DFT results

## 180° ferroelectric domain wall parallel to (010) in the polar orthorhombic (Pca2_1) phase of ZrO2, with the tetragonal pattern reversed and the polar layers shifted by half a cell, strained across the polar axis by 0% along a and +3% along b
LDA on r2SCAN+rVV10 geometries results
remark: not checked against measurements; the cell's two walls differ
domain wall formation energy (DWE): 270.5 mJ/m²
rigid-wall hopping barrier for one step, O staying in its cation tetrahedron: 291.6 mJ/m²

## the 180° domain wall on (21-30) in wurtzite ZnO, an IDB* with a kink every 2½ cells, whose step moves those kinks, at +1% biaxial strain across the polar axis
r2SCAN results
remark: not checked against measurements
domain wall formation energy (DWE): 176 mJ/m²
DW migration barrier (whole wall, one step): 75.7 mJ/m²
difference in polarization between the domains on either side of the wall: 160.7 μC/cm2

## w-Al0.750Mg0.125Ti0.125N with a 180° domain wall on (11-20), armchair IDB, one random alloy configuration, 240 sites
PBEsol on r2SCAN+rVV10 geometries results
remark: not checked against measurements
domain wall formation energy (DWE): 247 mJ/m²
mean barrier for uniform one-step translation of the domain wall without kinks or nuclei: 197 mJ/m²

## w-SiC with a 180° domain wall on (31-40), array of kinks spaced 3.5 cells apart on an IDB*, wall moves as the kinks move, +4% equibiaxial strain in the (0001) plane
LDA on r2SCAN+rVV10 geometries results
remark: not checked against measurements
domain wall formation energy (DWE): 436.2 mJ/m²
DW migration barrier (whole wall, one step): 224.3 mJ/m²

## 180° ferroelectric domain wall parallel to (010) in the polar orthorhombic (Pca2_1) phase of HfO2, unflipped tetragonal pattern, in-register polar layers, under +3% (a) and 0% (b) strain orthogonal to the polar axis
r2SCAN+rVV10 results
remark: not checked against measurements
domain wall formation energy (DWE): 343 mJ/m²
difference in polarization between the two sides of the wall, O staying in its cation tetrahedron: 94.1 μC/cm2
wall-normal expansion: 11 pm

## w-InN with a 180° domain wall on (21-30), array of kinks spaced 2.5 cells apart on an IDB*, wall moves as the kinks move, -4% equibiaxial strain in the (0001) plane
r2SCAN+rVV10 results
remark: not checked against measurements; one structure has almost no gap
domain wall formation energy (DWE): 321.2 mJ/m²
DW migration barrier (whole wall, one step): 215.8 mJ/m²

## w-AlN with a 180° domain wall on (11-20), armchair-oriented inversion boundary
r2SCAN results
remark: not checked against measurements
domain wall formation energy (DWE): 284.7 mJ/m²
DW migration barrier (whole wall, one step): 305.6 mJ/m²
difference in polarization between the domains on either side of the wall: 269.3 μC/cm2

## w-BN with a 180° domain wall on (21-30), array of kinks spaced 2.5 cells apart on an IDB*, wall moves as the kinks move, +4% equibiaxial strain in the (0001) plane
r2SCAN+rVV10 results
remark: not checked against measurements
domain wall formation energy (DWE): 780.4 mJ/m²
DW migration barrier (whole wall, one step): 609.6 mJ/m²
Ec for barrierless motion of the whole domain wall (0 K): 69 MV/cm
difference in polarization between the domains on either side of the wall: 403.4 μC/cm2

## 180° ferroelectric domain wall parallel to (010) in the polar orthorhombic (Pca2_1) phase of Hf0.917Y0.042Nb0.042O2, tetragonal distortion pattern preserved across the wall, polar layers aligned, single random configuration of 216 sites
r2SCAN on r2SCAN+rVV10 geometries results
remark: not checked against measurements; the walls aren't all flat
domain wall formation energy (DWE): 338 mJ/m²
mean barrier for the wall to move one step, held flat (with oxygen staying in its cation tetrahedron): 83 mJ/m²

## 180-degree domain wall on (10-10) in R3c-phase LiNbO3, X-wall, +1% biaxial strain in the basal plane
HSE06 on r2SCAN+rVV10 geometries results
remark: not checked against measurements; the cell's two walls differ
domain wall formation energy (DWE): 199 mJ/m²
DW migration barrier (whole wall, one step): 18.2 mJ/m²

## w-Ga0.833Y0.167N with a 180° domain wall on (10-10), zigzag inversion domain boundary (IDB*), single random configuration of 216 sites
PBEsol on r2SCAN+rVV10 geometries results
remark: not checked against measurements
domain wall formation energy (DWE): 223 mJ/m²
mean barrier for uniform one-step translation of the domain wall without kinks or nuclei: 436 mJ/m²

## w-Al0.833Gd0.167N with a 180° domain wall on (11-20), armchair IDB, one random alloy configuration, 240 sites
LDA on r2SCAN+rVV10 geometries results
remark: not checked against measurements
domain wall formation energy (DWE): 252 mJ/m²

## the 180° domain wall on (11-20) in wurtzite Al0.708Sc0.292N, the armchair inversion boundary, one random arrangement of 240 sites
PBEsol on r2SCAN+rVV10 geometries results
remark: not checked against measurements
domain wall formation energy (DWE): 216 mJ/m²
mean barrier for uniform one-step translation of the domain wall without kinks or nuclei: 160 mJ/m²

## w-AlP with a 180° domain wall on (10-10), zigzag polarity-inversion boundary (IDB*), +3% strain along both axes perpendicular to the polar axis
PBEsol results
remark: not checked against measurements
domain wall formation energy (DWE): 155.4 mJ/m²
DW migration barrier (whole wall, one step): 349.0 mJ/m²
difference in polarization between the domains on either side of the wall: 172.6 μC/cm2

## 180° ferroelectric domain wall parallel to (010) in the polar orthorhombic (Pca2_1) phase of Hf0.5Zr0.5O2, with the tetragonal pattern kept and the polar layers in register, cations ordered in planes that alternate along c, at -1% biaxial strain across the polar axis
LDA on r2SCAN+rVV10 geometries results
remark: not checked against measurements
domain wall formation energy (DWE): 428 mJ/m²
rigid-wall hopping barrier for one step, O staying in its cation tetrahedron: 8.7 mJ/m²

## the 180° domain wall on (10-10) in wurtzite Zn0.917Cd0.083O, the zigzag inversion boundary IDB*, one random arrangement of 216 sites
PBEsol on r2SCAN+rVV10 geometries results
remark: not checked against measurements
domain wall formation energy (DWE): 145 mJ/m²
mean barrier for uniform one-step translation of the domain wall without kinks or nuclei: 238 mJ/m²

## w-Al0.917Mg0.042Zr0.042N with a 180° domain wall on (11-20), armchair IDB, one random alloy configuration, 240 sites
r2SCAN+rVV10 results
remark: not checked against measurements
domain wall formation energy (DWE): 270 mJ/m²
mean barrier for uniform one-step translation of the domain wall without kinks or nuclei: 286 mJ/m²

## w-BeO with a 180° domain wall on (11-20), armchair polarity-inversion boundary at -4% biaxial strain across the c axis
PBEsol results
remark: not checked against measurements
domain wall formation energy (DWE): 309.8 mJ/m²
DW migration barrier (whole wall, one step): 374.6 mJ/m²
difference in polarization between the domains on either side of the wall: 275.1 μC/cm2

## 180-degree domain wall on (10-10) in R3c-phase LiTaO3, X-wall, +1% biaxial strain in the basal plane
LDA on r2SCAN+rVV10 geometries results
remark: not checked against measurements; the cell's two walls differ
domain wall formation energy (DWE): 68.1 mJ/m²
DW migration barrier (whole wall, one step): 11.8 mJ/m²

## the 180° domain wall on (11-20) in wurtzite Al0.917B0.083N, the armchair inversion boundary, one random arrangement of 240 sites
LDA on r2SCAN+rVV10 geometries results
remark: not checked against measurements
domain wall formation energy (DWE): 320 mJ/m²
mean barrier for uniform one-step translation of the domain wall without kinks or nuclei: 267 mJ/m²

## w-Zn0.917Ca0.083O with a 180° domain wall on (10-10), zigzag inversion domain boundary (IDB*), single random configuration of 216 sites
PBEsol on r2SCAN+rVV10 geometries results
remark: not checked against measurements
domain wall formation energy (DWE): 129 mJ/m²
mean barrier for uniform one-step translation of the domain wall without kinks or nuclei: 220 mJ/m²

## the 180° domain wall on (10-10) in wurtzite ZnS, the zigzag inversion boundary IDB*, at -2% biaxial strain across the polar axis
r2SCAN+rVV10 results
remark: not checked against measurements
domain wall formation energy (DWE): 199.2 mJ/m²
DW migration barrier (whole wall, one step): 294.3 mJ/m²
Ec for barrierless motion of the whole domain wall (0 K): 28 MV/cm
difference in polarization between the domains on either side of the wall: 136.1 μC/cm2

## w-Al0.333Sc0.333Ga0.333N with a 180° domain wall on (10-10), zigzag inversion domain boundary (IDB*), single random configuration of 216 sites
r2SCAN+rVV10 results
remark: not checked against measurements
domain wall formation energy (DWE): 206 mJ/m²
mean barrier for uniform one-step translation of the domain wall without kinks or nuclei: 356 mJ/m²

## the 180° domain wall on (10-10) in wurtzite Zn0.917Mg0.083O, the zigzag inversion boundary IDB*, one random arrangement of 216 sites
r2SCAN on r2SCAN+rVV10 geometries results
remark: not checked against measurements
domain wall formation energy (DWE): 165 mJ/m²
mean barrier for uniform one-step translation of the domain wall without kinks or nuclei: 232 mJ/m²